1. (NH4)2PuCl6 in Fm-3m: r2SCAN+rVV10 principal component of the electric field gradient at the nitrogen site -0.055 ×10²¹ V/m², asymmetry parameter of the electric field gradient at N 0.00, unsigned quadrupole coupling constant (QCC) of N 0.027 MHz, frequency of the uppermost N NQR line 0.020 MHz, principal component of the electric field gradient at the hydrogen site 3.09 ×10²¹ V/m², asymmetry parameter of the electric field gradient at H 0.00
2. C4H10CaN2O10 in C2/c: r2SCAN+rVV10 principal component of the electric field gradient at the calcium site 1.85 ×10²¹ V/m², asymmetry parameter of the electric field gradient at Ca 0.85, unsigned quadrupole coupling constant (QCC) of Ca 1.82 MHz, frequency of the uppermost Ca NQR line 0.360 MHz, principal component of the electric field gradient at the nitrogen site 0.57 ×10²¹ V/m², asymmetry parameter of the electric field gradient at N 0.12
3. CrF5 in P212121: r2SCAN+U+rVV10 principal component of the electric field gradient at the chromium site 4.43 ×10²¹ V/m², asymmetry parameter of the electric field gradient at Cr 0.42, unsigned quadrupole coupling constant (QCC) of Cr 16.1 MHz, frequency of the uppermost Cr NQR line 8.26 MHz
4. Li2SrGeS4 in I-42m: DFT-r2SCAN principal component of the electric field gradient at the sulfur site 14.0 ×10²¹ V/m², asymmetry parameter of the electric field gradient at S 0.09, unsigned quadrupole coupling constant (QCC) of S 23.5 MHz, frequency of the uppermost S NQR line 11.8 MHz